Calculated properties

Formula; Symmetry; Case; Method; Result
orthorhombic YZn6Zr5 (001); No. 71; 7.1 Å thick; WC; density of electronic states g(E) within roughly 0.2 eV on either side of the Fermi level 1.255 states/eV per atom
tetragonal Cl2F2Fr2Hg; No. 139; -; DFT-r2SCAN; hole conductivity effective mass (directional harmonic mean) 2.114 m_0